DFT results

NaBVO4 (I-4) by r2SCAN (remark: without LO-TO splitting) → highest zone-center phonon 961 cm-1
CaYRh2 (Fm-3m) by PBEsol → electron-phonon coupling constant λ 0.120, electrons' mean free path at 300 K 30.72 nm
MgZn2Te3 (Cmc21) by CAM-B3LYP → theoretical band gap 5.1 eV
Ti2GaC (R3m) by r2SCAN+SOC → formation energy -0.9 eV/atom
ordered Cd0.75Mg0.25S0.5Te0.5 (R3m) by PBEsol (remark: doubtful: two programs disagree under PBEsol) → lattice thermal conductivity along the c axis at 300 K 1.901 W/(m K)
Ru7Ir (Cmm2) by PET-MAD-S 1.6 (machine-learned potential) (remark: without LO-TO splitting) → highest zone-center phonon 229 cm-1
ordered CaSi0.5Ge0.5O3 (Fm-3m) by AM05 → electron effective mass 0.30 m_e
AgInSTe (I212121) by HSE06 → theoretical band gap 1.2 eV